HfV3O9 (C2) / r2SCAN+U / density 4.49 g/cm³ / energy above competing phases 70 meV/atom
Sr₂Au₆Ga₃ (R3̄c, rhombohedral) / DFT-r2SCAN / density 11.42 g/cm³ / energy above competing phases -26 meV/atom / cohesive energy 3.57 eV/atom / states at Fermi level 0.28 per eV per atom
TaAs (I41md) / DFT-r2SCAN / density 12.25 g/cm³ / energy above competing phases -54 meV/atom / cohesive energy 6.05 eV/atom / states at Fermi level 0.05 per eV per atom
Sc₂(CN₂)₃ (R3̄c, rhombohedral) / DFT-r2SCAN / density 2.35 g/cm³ / energy above competing phases -67 meV/atom / cohesive energy 6.28 eV/atom
HfZr₅N₆ (P6₃/mcm, hexagonal) / DFT-r2SCAN / density 8.28 g/cm³ / energy above competing phases 0 meV/atom / cohesive energy 7.25 eV/atom / states at Fermi level 0.08 per eV per atom
La₃Rh₂ (R3̄, rhombohedral) / DFT-r2SCAN / density 7.79 g/cm³ / energy above competing phases 18 meV/atom / cohesive energy 5.22 eV/atom / states at Fermi level 0.65 per eV per atom
Li(NH₃)BH₄ (Pnma, orthorhombic) / r2SCAN+rVV10 / density 0.74 g/cm³ / energy above competing phases -14 meV/atom / cohesive energy 3.30 eV/atom; vs experiment: density = 0.673 g/cm³ (powder)
V₂Te₃ (R3̄c, rhombohedral) / r2SCAN+rVV10 / density 6.50 g/cm³ / energy above competing phases 29 meV/atom / cohesive energy 4.03 eV/atom / states at Fermi level 0.72 per eV per atom
fcc Ni, NM calculation / DFT-r2SCAN / density 9.40 g/cm³ / cohesive energy 4.51 eV/atom / states at Fermi level 3.419 per eV per atom; vs experiment: Ni (Fm-3m): density = 8.91 g/cm³ (300 K, bulk); Ni (fcc, Fm-3m): cohesive energy = 102.8 kcal/mol, or 4.458 eV per atom (heat of sublimation)
Ti₄MoN₄ (I4/m, tetragonal) / DFT-r2SCAN / density 6.10 g/cm³ / energy above competing phases 98 meV/atom / cohesive energy 6.46 eV/atom / states at Fermi level 0.29 per eV per atom
Ti₂Co₃Sn₂ (R3m, rhombohedral) / DFT-r2SCAN / density 7.98 g/cm³ / energy above competing phases 23 meV/atom / cohesive energy 4.64 eV/atom / states at Fermi level 0.67 per eV per atom
AcBiSe (P4/nmm, tetragonal) / r2SCAN+rVV10 / density 9.00 g/cm³ / energy above competing phases -83 meV/atom / cohesive energy 4.71 eV/atom / states at Fermi level 0.10 per eV per atom
CdInSbTe (R3m, rhombohedral) / r2SCAN+rVV10 / density 5.70 g/cm³ / energy above competing phases 17 meV/atom / cohesive energy 2.66 eV/atom
Y4Ni3Al (Pmm2) / DFT-r2SCAN / density 5.46 g/cm³ / energy above competing phases 57 meV/atom / cohesive energy 4.62 eV/atom / states at Fermi level 0.65 per eV per atom
PdGa₂ (Fm3̄m, cubic) / DFT-r2SCAN / density 7.87 g/cm³ / energy above competing phases 20 meV/atom / cohesive energy 3.70 eV/atom / states at Fermi level 0.35 per eV per atom
InGaAsP (R3m, rhombohedral) / DFT-r2SCAN / density 4.97 g/cm³ / energy above competing phases 90 meV/atom / cohesive energy 3.24 eV/atom
CuZrTiS₄ (Imma, orthorhombic) / DFT-r2SCAN / density 4.13 g/cm³ / energy above competing phases 5 meV/atom / cohesive energy 5.17 eV/atom / states at Fermi level 0.44 per eV per atom
Ba₃Sn₄P₆ (P2₁/m, monoclinic) / DFT-r2SCAN / density 4.67 g/cm³ / energy above competing phases 32 meV/atom / cohesive energy 3.71 eV/atom
FeSi-type RhSi / DFT-r2SCAN / density 8.48 g/cm³ / energy above competing phases 39 meV/atom / cohesive energy 5.86 eV/atom / states at Fermi level 0.12 per eV per atom; vs experiment: density = 8.3 g/cm³ (B20)
NdFe₆Ga₆ (Immm, orthorhombic) / DFT-r2SCAN / density 7.88 g/cm³ / energy above competing phases 38 meV/atom / states at Fermi level 0.52 per eV per atom
CaCrF₆ (R3̄, rhombohedral) / r2SCAN+U / density 2.99 g/cm³ / energy above competing phases -20 meV/atom
TaMn₂Al₅ (I4/mmm, tetragonal) / DFT-r2SCAN / density 6.09 g/cm³ / energy above competing phases 38 meV/atom / cohesive energy 4.36 eV/atom / states at Fermi level 0.51 per eV per atom
chalcopyrite BeSnAs₂ (I4̄2d, tetragonal) / DFT-r2SCAN / density 5.17 g/cm³ / energy above competing phases -73 meV/atom / cohesive energy 3.43 eV/atom
ZnZr6N3 (P21/m) / DFT-r2SCAN / density 6.80 g/cm³ / energy above competing phases 75 meV/atom / cohesive energy 6.23 eV/atom / states at Fermi level 0.44 per eV per atom
Y₄CoTe (Pnma, orthorhombic) / DFT-r2SCAN / density 5.71 g/cm³ / energy above competing phases 46 meV/atom / cohesive energy 4.45 eV/atom / states at Fermi level 0.49 per eV per atom
BiMgO₃ (R3, rhombohedral) / DFT-r2SCAN / density 7.41 g/cm³ / energy above competing phases 76 meV/atom / cohesive energy 4.28 eV/atom
RbNa₂P (Fm3̄m, cubic) / r2SCAN+rVV10 / density 2.78 g/cm³ / energy above competing phases 42 meV/atom / cohesive energy 2.04 eV/atom
VMo₂O₆ (P4₂/mnm, tetragonal) / r2SCAN+U / density 5.70 g/cm³ / energy above competing phases 11 meV/atom / states at Fermi level 0.20 per eV per atom
Ti₃PbC₂ (P6₃/mmc, hexagonal) / DFT-r2SCAN / density 7.58 g/cm³ / energy above competing phases -17 meV/atom / cohesive energy 6.16 eV/atom / states at Fermi level 0.34 per eV per atom
MoAlB MAB phase / DFT-PBEsol / density 6.46 g/cm³ / states at Fermi level 0.24 per eV per atom; vs experiment: density = 6.373 g/cm³
Ba₂CuOsO₆ (I4/mmm, tetragonal) / DFT-r2SCAN / density 7.78 g/cm³ / energy above competing phases 13 meV/atom / cohesive energy 5.23 eV/atom / states at Fermi level 0.60 per eV per atom
MgB₂C₂ (Pnnm, orthorhombic) / DFT-r2SCAN / density 2.53 g/cm³ / energy above competing phases -113 meV/atom / cohesive energy 6.09 eV/atom